DFT results

Calculations on the (100) face of Ba3Ga2O6 [P21/c] with DFT (r2SCAN) yield an ionization energy of 3.23 eV. With band alignment in G0W0 (on r2SCAN's bands), we obtain for the (010) face of La2GaN3 [C2/c] (remark: about 1.5 eV less on a face of like energy) a margin for making hydrogen at pH 7 by G0W0 of 3.65 eV. With hybrid DFT (HSE06), we obtain for 6H-perovskite Ba3MgSb2O9 a calculated least direct gap of 4.79 eV and a calculated band gap with spin-orbit coupling of 4.79 eV. With HSE06 with spin-orbit coupling where it matters, at 300 K, we obtain for ordered Ca4Hg0.5Zn0.5Fe3Si8O24 [C2] (carriers: electrons) (remark: without spin-orbit coupling) a density-of-states mass of the electrons in HSE06 of 0.74 mₑ. Calculations on CeRuAsN [P4/nmm] with r2SCAN+rVV10 yield a volume of 16.9 Å³ per atom. With DFT (r2SCAN), we obtain for a nitrogen interstitial defect (N_i) in NiZnSb [F-43m] (remark: with the framework broken) a binding energy of one added N atom of -2.57 eV. Calculations on Li4Mn3V3Sb2O16 [P1] with r2SCAN+U yield a volume of 10.5 Å³ per atom. With RPBE, we obtain for the (110) face of TiMn3 [Cm] (remark: relaxed again into space group P3m1, with a volume 10% smaller than its try's) an adsorption energy of N by RPBE of -2.03 eV. With HSEsol, we obtain for Pb7BiAl16Te32 [I422] a volume of 30.8 Å³ per atom. Calculations on ZnTaO3 [P-1] with hybrid DFT (HSE06) yield a calculated least direct gap of 1.58 eV, a calculated band gap with spin-orbit coupling of 1.22 eV, a density of 8.69 g/cm³ and an energy above competing phases of 211 meV/atom. With RPBE, we obtain for the (112) face of Pt2TiSi [Cmcm] (slab: large) an adsorption energy of F by RPBE of -1.476 eV. Calculations on the neutral tellurium vacancy (VTe) in Y2SiTe [R-3m] (Te-rich growth conditions) with DFT (r2SCAN) yield a formation energy of 4.07 eV.